a-SiO₂ slab with 4.1 surface OH per nm², reaction O-H* + HfI4 → O-HfI3* + HI at a full inhibitor layer of (dimethylamino)trimethylsilane (bound by SiMe3(NMe2) + H* → SiC3H9* + C2H7N; 2.8 per nm²), less one molecule per cell,, slab cell with a surface area of 1.45 nm² | r²SCAN+rVV10 (remark: not checked against measurements; one patch of a glass that a learned potential made; the slab has a lower form) | transition-state energy (relative to the separated reactants): -0.01 eV | activation barrier (from the adsorbed state): 0.69 eV | shift of the transition-state energy by the inhibitor (inhibited less uninhibited surface, each at its best site): 0.80 eV | reaction energy (from the separated reactants to the adsorbed products): -0.39 eV | reaction energy (from the separated reactants to the separated products): 0.01 eV
clean (0001) facet of Ru, reaction Hf(NMe2)4 → Hf(NMe2)3* + NMe2* (Hf(NMe2)4 = tetrakis(dimethylamido)hafnium) at a full inhibitor layer of 3-hexyne (bound by hexyne → C6H9* + ½ H2; 3.2 per nm²), less one molecule per cell,, slab cell with a surface area of 1.57 nm² | r²SCAN+rVV10 (remark: not checked against measurements; from a constrained structure, not a true saddle) | transition-state energy (relative to the separated reactants): 1.29 eV | activation barrier (from the adsorbed state): 1.98 eV | shift of the transition-state energy by the inhibitor (inhibited less uninhibited surface, each at its best site): 4.48 eV
clean (110) facet of W, reaction MoO2Cl2 → MoO2Cl* + Cl* at a full inhibitor layer of butylphosphonic acid (bound by BuPO3H2 → PC4H10O3* + ½ H2; 5.4 per nm²), slab cell with a surface area of 1.48 nm² | rev-vdW-DF2//r²SCAN+rVV10 (remark: not checked against measurements; an inhibitor lifts off the surface, over an unknown barrier; from a constrained structure, not a true saddle; includes a rearrangement of the surface; the inhibitors move aside, over an unknown barrier; the top may be a constrained point on the way into the layer) | transition-state energy (relative to the separated reactants): 0.64 eV
amorphous Al2O3 with 7.2 OH per nm², reaction [C2H3O2]* + MoO2Cl2 → Cl* + [C2H3O2]MoO2Cl* at a full inhibitor layer of acetic acid (bound by AcOH + OH* → C2H3O2* + H2O; 5.4 per nm²), less one molecule per cell,, 1.11 nm² cell | r²SCAN+rVV10 (remark: not checked against measurements; one patch of a glass that a learned potential made; the reference layer relaxed to a lower form; the slab has a lower form) | transition-state energy (relative to the separated reactants): 0.31 eV | activation barrier (from the adsorbed state): 1.48 eV | reaction energy (from the separated reactants to the adsorbed products): -0.16 eV
clean (110) facet of Mo, reaction [O]* + Ru(tmm)(CO)3 → [O]Ru(tmm)(CO)2* + CO (Ru(tmm)(CO)3 = tricarbonyl(trimethylenemethane)ruthenium) at a full inhibitor layer of acetic acid (bound by AcOH → C2H3O* + O* + ½ H2; 3.9 per nm²), slab cell with a surface area of 1.54 nm² | rev-vdW-DF2//r²SCAN+rVV10 (remark: not checked against measurements; the top may be a constrained point on the way into the layer) | transition-state energy (relative to the separated reactants): 1.16 eV
a-HfO₂ slab with 6.7 surface OH per nm², reaction O-H* + HfCpCl3 → O-HfCl3* + CpH (HfCpCl3 = trichloro(cyclopentadienyl)hafnium) at a full inhibitor layer of bis(dimethylamino)dimethylsilane (bound by SiMe2(NMe2)2 + H* → SiC4H12N* + C2H7N; 1.7 per nm²), slab cell with a surface area of 1.19 nm² | optB88-vdW//r²SCAN+rVV10 (remark: not checked against measurements; one patch of a glass that a learned potential made) | transition-state energy (relative to the separated reactants): 0.56 eV | activation barrier (from the adsorbed state): 1.29 eV | shift of the transition-state energy by the inhibitor (inhibited less uninhibited surface, each at its best site): 1.72 eV | reaction energy (from the separated reactants to the adsorbed products): -1.08 eV | reaction energy (from the separated reactants to the separated products): -0.37 eV
clean (100) surface of TiN, reaction [C4H9S]* + Ru(chd)(CO)3 → [C4H9S]Ru(chd)(CO)2* + CO (Ru(chd)(CO)3 = tricarbonyl(1,3-cyclohexadiene)ruthenium) at a full inhibitor layer of butanethiol (bound by BuSH → C4H9S* + ½ H2; 5.6 per nm²), less one molecule per cell,, slab cell with a surface area of 1.78 nm² | optB88-vdW//r²SCAN+rVV10 (remark: not checked against measurements; a higher saddle may lie on the way; an unconfirmed saddle; the reference layer relaxed to a lower form) | transition-state energy (relative to the separated reactants): 2.02 eV | activation barrier (from the adsorbed state): 2.73 eV
a-Si₃N₄ surface bearing 4.3 NH₂ groups and 4.3 NH groups per nm², reaction WF6 → WF5* + F* at a full inhibitor layer of acetylacetone (enol) (bound by Hacac + NH2* → C5H7O2* + NH3; 3.4 per nm²), slab cell with a surface area of 1.16 nm² | optB88-vdW//r²SCAN+rVV10 (remark: not checked against measurements; from a constrained structure, not a true saddle; its edge-sharing tetrahedra may be unusually reactive; one patch of a glass that a learned potential made; the slab has a lower form) | transition-state energy (relative to the separated reactants): 1.14 eV | activation barrier (from the adsorbed state): 1.59 eV | shift of the transition-state energy by the inhibitor (inhibited less uninhibited surface, each at its best site): 1.61 eV